DFT results

PtAgIr6 (space group P4/mmm) by r2SCAN+SOC → calculated band gap 0.00 eV
NpOI (space group P4/nmm) by rVV10 → magnetic moment per atom 1.33 μB per atom
Li2CdMg (space group F-43m) by r²SCAN → lowest zone-center optical phonon frequency (negative if imaginary) 158.3 cm^-1
Sc2SnTeSe4 (space group P1) by PBEsol → D_calc 4.453 g cm⁻³, mean nearest-neighbour (NN) spacing 2.602 Å, lattice constant a 5.720 Å, length of lattice vector b 7.024 Å, c-axis lattice parameter 7.114 Å, average Sc-site bond length (3 nearest neighbors) 2.601 Å
Pb2ZrO2Se2 (space group I4/mmm) by r²SCAN → conduction-band effective mass 0.30 m_0
CaAg2Al (space group P63/mmc) by LDA → density of electronic states g(E) within roughly 0.2 eV on either side of the Fermi level 0.412 states/eV per atom
InSnSb (space group I4mm), with the lattice vectors of InSnBi by r²SCAN → density of electronic states g(E) within roughly 0.2 eV on either side of the Fermi level 0.552 states/eV per atom, second-order elastic constant C11 -91.70 GPa, second-order elastic constant C12 -24.45 GPa, second-order elastic constant C13 -4.20 GPa, second-order elastic constant C33 5.09 GPa, second-order elastic constant C44 7.24 GPa
LaSc3S6 (space group Imm2) by MACE-MPA-0+D3(BJ) (machine-learned potential) → lowest zone-center optical phonon frequency (negative if imaginary) -69.95 cm^-1